First-principles data

Formula  Space group  Theory  Result
titanium aluminum tin carbide (Ti6AlSnC2)  Fm-3m, #225  SOGGA  formation enthalpy -0.67 eV/atom
scandium yttrium gallium nitride (Sc2Y2GaN5)  R-3m, #166  PET-OMAD-S (machine-learned potential)  formation enthalpy -1.55 eV/atom
B7N2P2As3  Cm, #8  DFT-r2SCAN  hole eff. mass (directional harmonic avg.) 0.285 m0
molybdenum sulfide (MoS3)  Imma, #74  DFT (LDA)  average volume per atom 18.2 A^3/atom